DFT results

* F diffusion along the coherent interface of W(001) with TiN(001), matched at 1:1 surface cells, rotated by 0°, TiN strained by 5.9% and 5.9%: r2SCAN (remark: this method missed its lab check; an idealized interface; metastable, as the host can rebuild around the defect) migration barrier of the interstitial F (along [010]) 0.73 eV, migration barrier of the interstitial F (along [-100]) 0.73 eV